Calculations on the band of the Si-C stretch of CH3 bonded to Si (mixed with the rock of CH3 bonded to Si; 2 modes per cell) at the reacting site after the step O-H* + SiMe2(NMe2)2 → O-SiMe2(NMe2)* + HNMe2 on OH-covered monoclinic HfO2(-111) (2.3 terminal OH nm⁻², 2.3 bridging OH nm⁻²) (1.3 nm² surface cell) with r2SCAN+rVV10 (remark: the product may have lower forms) yield an average length of the stretching bonds of 1.871 Å, a Cartesian interatomic force constant along the bond of 14.5 eV/Å² and a relative contribution of the named vibration to the band of 47 %.
Calculations on an In atom (bonded to 5 O; 2.48 Å from the defect) at interstitial H (charge -1; as H on metal; nearest metals In at 1.8 Å, In at 2.5 Å, In at 2.9 Å, Zn at 3.3 Å and Zn at 3.5 Å) in amorphous oxide with a metal composition of In:Ga:Zn = 4:1:1 with LAK on r2SCAN geometries (remark: such values missed their lab check, which had only other elements; a learned potential made the glass; usually not the lowest form at this charge; includes a lasting rearrangement of the glass) yield a QCC C_Q for In-115 of 334 MHz.